Computed values

D019 SnMn3, Ba in dilute solid solution / r2SCAN meta-GGA (remark: it replaces Mn) / enthalpy of dissolution per solute atom at saturation 4.71 eV / volume change 34.8 Å³ per solute atom
cubic Al2Mo3C (space group P4132), Cu in dilute solid solution / r2SCAN meta-GGA (remark: it replaces Al) / enthalpy of dissolution per solute atom at saturation -0.22 eV / volume change -2.0 Å³ per solute atom